First-principles data

crystal & space group & theory & Pd4Au3Al–Ni4Au3Al mixing energy (I4/mmm endmembers as reference) [meV per atom] \\
\hline
Al2Au6PdNi7 & #5 & DFT-PBEsol & 8.737 \\